DFT results

Calculations on CoNi2Al4 in C2/m with r2SCAN yield a volume of 12.2 Å3/atom.